Computed values

compound, system, method, remark, ⁷¹Ga quadrupolar coupling constant C_Q [MHz]
amorphous InGaZnO4 generated with a cooling rate of 3 K/ps, "Ga atom (bonded to 5 O; to 4 O without the defect; 3.67 Å from the defect) at an O vacancy (charge 0; the missing O was bonded to 2 In and 1 Zn; nearest metals In at 1.8 Å, In at 1.9 Å, Zn at 2.0 Å, Ga at 3.0 Å and Zn at 3.4 Å)", LAK on r2SCAN geometries, such values missed their lab check; a learned potential made the glass, -15.3